Within B3LYP, NiAuBaF6 in C2 is found to have a calculated band gap of 3.07 eV. Within mTASK, a two-dimensional structure of Mo4NbSSe9 in Cm (1 ML) is found to have a calculated band gap of 0.00 eV. A (001)-oriented film of CuNi (≈12 Å thick, Cu → Ag substitution at the outermost Cu sites) was studied in LDA, where its calculated band gap equals 0.00 eV. Within HSE06, a (110)-oriented film of IrW (~8 Å thick ({100} of the parent cubic lattice), outermost Ir replaced by Co) is found to have a calculated band gap of 0.00 eV. LiNbO3-type ZnGeO3 in R3c was studied in HSE06@PBE, where its calculated band gap equals 3.58 eV. Within r²SCAN, Ni5Mn (100) in Cmmm (3.5 Å thick layer) is found to have a calculated band gap of 0.00 eV. Within HSE06, the (110) surface of Sn5Te6 in C2/m (6.2 Å film) is found to have a calculated band gap of 0.00 eV. Pd3RuSi2Ge2 in Pm was studied in LDA, where its calculated band gap equals 0.00 eV.